A surface Pt atom (bonded to 9 Pt, and to Cl of the adsorbate; 0.1 Å above the adsorbate-free surface's top heavy atom) beside intact adsorbed MoO2Cl2 on bare (111)-oriented platinum surface (surface coverage 0.94 nm⁻²) was studied in r2SCAN ΔSCF on r2SCAN+rVV10 geometries (remark: its lab check passed, but had no case like this; partly dissociated, with a bond stretched by over 18%), where its Pt 4f7/2 core-level binding energy relative to E_F (calibrated against one experimental peak) equals 71.28 eV, its platinum 4f7/2 core-electron binding energy shift (ΔCEBE) from the same level in the substrate equals 0.22 eV, its ΔBE_initial(Pt 4f7/2) vs. substrate peak equals 0.09 eV and its relaxation contribution to the Pt 4f7/2 chemical shift with respect to the substrate peak equals 0.13 eV.